Calculated properties

[r²SCAN] CuGaMg2S4 (I-42m, No. 121), Ag replacing Cu, on 1 of 5 sublattice sites: lattice constant a = 5.534 Å, lattice constant c = 10.91 Å, mean distance from the doped site to its 4 nearest neighbours = 2.548 Å, change in volume per atom = 1.447 %
[HSE] (11-20)-oriented F6LiRbRh surface (P312, No. 149), 5.3 Å thick film: ionization potential = 8.1 eV
[optB88-vdW] LuPd2Sc (Immm, No. 71): density of states within about 0.4 eV of the Fermi level = 0.651 states/eV per atom
[GGA-PBEsol] (110)-oriented ordered Zr2.5Ti0.5Zn2 surface (P4/mmm, No. 123), 4.6 Å thick film: surface energy = 1.8 J/m²